- diffusion of the Al vacancy along the Σ9 (221)[1-10] symmetric tilt grain boundary in CsCl-type RuAl: PBEsol (remark: not checked against measurements) energy barrier to migration along [1-10] 1.66 eV, energy barrier to migration along [11-4] 2.37 eV
- alpha-quartz SiO2 (space group #154), F in an interstitial position next to substitutional N on the O site (F(i)–N(O)), charge +1, spin 1/2, about C1 symmetry, nucleus: O with 2 Si at 1.59 to 1.63 Å, 2.64 Å from the atom with the most spin: DD-PBE0 on HSE06 geometries isotropic hyperfine interaction with the oxygen-17 nucleus -4.12 MHz, axial component of the ¹⁷O hyperfine tensor, (A∥ − A_iso)/2 -2.12 MHz, ¹⁷O quadrupolar coupling constant C_Q -5.41 MHz, net spin within the atom's Voronoi cell 0.009 electrons
- gas-phase ion-pair formation e⁻ + Sn(dmamp) → Sn⁻ + dmamp⁺ (rearranged) + e⁻, dmamp: 1-dimethylamino-2-methyl-2-propoxo: B2GP-PLYP-D3(BJ)//ωB97X-D3(BJ) (remark: not checked against measurements) thermochemical threshold E_th(0 K) 7.37 eV
- Ru(0001), with a quarter layer of O in hcp hollows (2×2), surface Ru atom (bonded to 9 Ru, and to O and C of the adsorbate; 1.2 Å below the adsorbate-free surface's top heavy atom; one of 2 alike) beside reacted Cr(CO)6 (split into C5CrO5 (on Ru) and CO (on Ru)), coverage 0.99 per nm²: r²SCAN ΔSCF on r²SCAN+rVV10 geometries (remark: its lab check passed, but had no case like this; other products may be lower) Ru 3d5/2 binding energy (referenced to the Fermi level, calibrated to one measured line) 279.82 eV, Ru 3d5/2 core-level shift with respect to the substrate line -0.18 eV, initial-state component of the Ru 3d5/2 binding energy shift with respect to the substrate line -0.16 eV, relaxation contribution to the Ru 3d5/2 chemical shift with respect to the substrate peak -0.02 eV
- Ge-substituted Hf0.5Zr0.5O2 with the tetragonal P42/nmc structure and an Ge cation fraction of 6.25%, in-plane lattice fixed to the polar phase's (001) plane at -1% biaxial strain, most stable orientation of this phase, one Hf15Zr15Ge2O64 special quasirandom structure: PBEsol (remark: not checked against measurements) theoretical band gap E_g (counting any defect levels) 4.28 eV
- underdense amorphous InGaZnO4 of density 5.24 g/cm³, In atom (bonded to 6 O; 2.86 Å from the defect) at interstitial H (charge +1; as a hydroxyl; nearest metals Zn at 2.6 Å, Zn at 2.6 Å, In at 2.8 Å, In at 2.9 Å and Ga at 3.2 Å): r2SCAN (remark: not checked against measurements; a learned potential made the glass; without the cell's charged background, about 0.2 eV higher per unit of positive charge; with the core hole its sign may differ) initial-state ΔBE(In 1s) vs. the In mean in the defect-free film -0.43 eV, ΔE_B(In 1s, initial state) with respect to the same site in the defect-free cell -0.09 eV
- polar orthorhombic (Pca21) Hf0.5Zr0.5O2 with Y on 12.5% of the cation sites and Nb on 12.5% of the cation sites, σ = 0, Hf12Zr12Y4Nb4O64 SQS (one configuration), monodomain, direction 1 = longest axis, direction 3 = +P defined from the fluorite structure: PBEsol (remark: not checked against measurements) elastic stiffness constant C11 332 GPa, elastic stiffness constant C22 363 GPa, elastic stiffness constant C33 349 GPa, elastic stiffness constant C23 120 GPa, elastic stiffness constant C13 100 GPa, elastic stiffness constant C12 131 GPa
- aminated m-HfO2(001) (3.8 μ-NH2 nm⁻², 3.8 μ-OH nm⁻²), Mo atom (in ClMoO2; bonded to 2 O and Cl, and to 2 O and N of the surface) of the adsorbed product of the step N-H* + MoO2Cl2 → N-MoO2Cl* + HCl, surface concentration Γ = 0.95 nm⁻²: r²SCAN ΔSCF on r²SCAN+rVV10 geometries (remark: its lab check passed, but had no case like this; the surface is metastable, as it has a lower form; its calibration, in a metal, may not carry over; the product may have lower forms; less sure, as electrons probably drifted into a level that the hole pulls down; functionals disagree widely; less sure for a transition metal in a compound) Mo 3d5/2 binding energy (referenced to the vacuum level of the adsorbate-free surface, calibrated to one measured line) 236.44 eV
- dissociation of adsorbed SiH3I into SiH3* and I* on Si-terminated C54 TiSi2(111): harmonic transition-state theory on rev-vdW-DF2 (remark: this method missed its lab check on barriers; it probably has a faster way to split) 300 °C reverse rate constant per site at unit coverages, log10(k/s⁻¹) 4.7, log10 of the reactive sticking coefficient at 300 °C -2.4
- native oxide of tungsten, modeled as amorphous WO3 with 4.1 OH per nm², reaction C2H3O2* + H* → AcOH at a full inhibitor layer of acetic acid (bound by AcOH + OH* → C2H3O2* + H2O; 3.4 per nm²), 1.46 nm² periodic slab model: HSE06-D3(BJ)//r²SCAN+rVV10 (remark: r2SCAN+rVV10 missed its lab check on layers' densities and losses; one patch of a glass that a learned potential made) reaction energy to the adsorbed products 0.67 eV, ΔE_rxn to the separated products 1.33 eV, byproduct desorption energy, E_des 0.65 eV
- bare Ir(111), N atom (bonded to O, and to 3 Ir of the surface) of intact adsorbed NO, coverage 0.98 per nm²: r²SCAN+rVV10 r(N-O) 1.21 Å, N(adsorbate)-Ir(surface) bond distance 2.05 Å, height z (z = 0 at the top heavy atom of the adsorbate-free surface) 1.3 Å
- solid Ga(C7H9N)Cl2H (C7H9N has SMILES Cc1cncc(C)c1), molecular crystal in the P21/c structure, primitive cell of 4 formula units: r²SCAN+rVV10//rev-vdW-DF2 (remark: the same calculation in rev-vdW-DF2 missed its lab check on differences between like compounds) sublimation energy excluding zero-point and thermal contributions 124.5 kJ mol⁻¹, solid-to-gas enthalpy change at 298 K 118.1 kJ mol⁻¹
- reaction MoCp(CO)2(NO)(g) + 2/3 CH3CH2OH(g) → Mo(s) + 5/6 CpH(g) + 1/6 CH2CHCCH(g) + 2/3 CH3CHO(g) + 3/2 CO2(g) + 2/3 HCN(g) + 1/6 N2(g): r²SCAN+rVV10//rev-vdW-DF2 (remark: this method missed its lab check, putting depositions too far uphill) reaction energy without zero-point or thermal corrections 0.36 eV, reaction Gibbs energy at 200 °C with all gaseous species at partial pressures of 1 bar -1.36 eV, reaction Gibbs energy at 300 °C with all gaseous species at partial pressures of 1 bar -1.69 eV, reaction Gibbs energy at 400 °C with all gaseous species at partial pressures of 1 bar -2.01 eV
- an O vacancy near the interface of SiO2 on Si0.75Ge0.25(001) strained to Si, 2.0 Å into the amorphous SiO2 from interface 1, total charge 0, reaction: Si-Si + H2O → Si-OH + H-Si: RPBE + transition-state theory with a kT/h prefactor (remark: one path at one site in one model; not checked against measurements) log10(k_f/s⁻¹) with zero-point energy correction at 125 °C 0.5, log10(k_f/s⁻¹) with zero-point energy correction at 400 °C 5.8, log10 of the ZPE-corrected reverse rate constant in s⁻¹ at 125 °C -10.0, log10 of the ZPE-corrected reverse rate constant in s⁻¹ at 400 °C -0.4
- rutile TiO2 (space group P42/mnm), vacancy of Ti, charge -3, spin 1/2, about C1 symmetry, nucleus: O with 3 Ti at 1.93 to 2.01 Å, 2.66 Å from the atom with the most spin: PBEsol on HSE06 geometries (remark: this charge is never the stable one) isotropic hyperfine interaction with the oxygen-17 nucleus -4.27 MHz, axial component of the ¹⁷O hyperfine tensor, (A∥ − A_iso)/2 -6.28 MHz, net spin within the atom's Voronoi cell 0.038 electrons
- WSi2, (4 3 -3) surface, C11b structure, unreconstructed, vicinal to (110): RPBE on rescaled PBEsol geometries (remark: not checked against measurements) specific surface energy 2.24 J/m^2